Calculated properties

- hydroxylated (0001) slab of wurtzite ZnO (bridging OH: 5.6 nm⁻²), Cl atom (in Cl2Ga; bonded to Ga, and to Zn of the surface) of the adsorbed product of the step O-H* + GaCl3 → O-GaCl2* + HCl, adsorbate coverage of 0.92 per nm²: r2SCAN ΔSCF on r2SCAN+rVV10 geometries (remark: its lab check passed, but had no case like this; the slab has an unscreened polarization field; the slab's own field lowers the top's lines by roughly 0.2 eV against the substrate's; the product may have lower forms) EB(Cl 2p3/2) (adsorbate-free surface E_vac = 0, calibrated to one experimental line) 202.53 eV
- non-crystalline In-Ga oxide of metal composition In:Ga = 3:1, O atom (bonded to 2 In and 1 Ga at 1.86 to 2.18 Å), defect-free, melt-quenched sample 8: r2SCAN with semicore states (remark: such values missed their lab check; a learned potential made the glass) ¹⁷O quadrupolar coupling constant C_Q 4.02 MHz
- α-alumina in R-3c, rhombohedral, pair made of chlorine substituting for oxygen and lanthanum substituting for aluminum (ClO–LaAl), charge 0, spin 1/2, about C1 symmetry, nucleus: Al with 5 O at 1.79 to 1.95 Å and 1 Cl at 2.25 Å, 3.4 Å from the atom with the most spin: HSE06 (remark: this charge is never the stable one; the isotropic part lacks core polarization) ²⁷Al principal hyperfine constant Aii (smallest in magnitude) 59.0 MHz, intermediate-magnitude principal component of A(²⁷Al) 59.4 MHz, principal ²⁷Al hyperfine coupling of largest magnitude 63.2 MHz
- Ga adatom on Ir(100): transition-state theory on r2SCAN+rVV10 (remark: this method missed its lab check on barriers; the prefactor is assumed, and may be tenfold off) kex per path, adatom ↔ surface atom (T = 25 °C) 5.6e-13 s⁻¹, kex per path, adatom ↔ surface atom (T = 100 °C) 6.1e-08 s⁻¹, kex per path, adatom ↔ surface atom (T = 250 °C) 0.034 s⁻¹, kex per path, adatom ↔ surface atom (T = 400 °C) 52 s⁻¹
- otherwise hydrogen-terminated Si(001) 2x1 surface, reaction PCl3(g) → PCl2* + Cl* (dissociative adsorption) at neighbouring atoms of two dimers in one row (bare Si and bare Si), in-plane supercell area 2.36 nm²: ωB97M-V//r2SCAN+rVV10 (remark: not checked against measurements) reactant adsorption energy (negative if bound) -1.23 eV, overall reaction energy, from the separated reactants to the product -3.76 eV
- amorphous SiO2 on amorphous InGaZnO4, O atom (bonded to 1 H at 0.99 Å, 1 Si at 1.69 Å and 1 Zn at 2.05 Å; bonded to the added H; 0.2 Å into the amorphous InGaZnO4 from the interface) at an O vacancy with added H and F (charge +2; 0.3 Å into the amorphous InGaZnO4 from the interface) in a stack: PBEsol ΔSCF on HSE06 geometries (remark: atoms' shifts narrowly missed their lab check; one small model of the interface; includes a wider rearrangement of the stack) O 1s BE shift vs. the same atom without the defect 2.62 eV, initial-state O 1s binding energy shift relative to the same atom in the defect-free structure 1.87 eV, O 1s ΔBE, final-state part (with defect minus without, same atom) 0.75 eV
- 2H-aluminum nitride, pair made of sulfur substituting for nitrogen and a nitrogen vacancy (SN–VN), charge -1, spin 1/2, about C1 symmetry, nucleus: Al with 2 N at 1.97 to 2.00 Å, 1 S at 2.33 Å and 1 Al at 2.45 Å, 2.81 Å from the atom with the most spin: r2SCAN on HSE06 geometries ²⁷Al quadrupolar coupling constant -8.84 MHz, local spin population from Voronoi analysis 0.185 electrons
- fluorinated monoclinic ZrO2(-111), with 18.0 F per nm², reaction Zr(C2H5)* + F* + Zn(C2H5)2(g) → Zr(C2H5)2* + ZnF(C2H5)(g) at a top Zr atom (originally bonded to 6 F; already out on the surface, 6.4 Å from its lattice site), in a rebuilt form of the surface, 1.33 nm² cell: RPBE//r2SCAN+rVV10 (remark: not checked against measurements; includes a rearrangement of the surface; the surface has many rebuilt forms, and lower ones may exist; the surface is metastable, as it has a lower form) reaction energy of ligand uptake 0.38 eV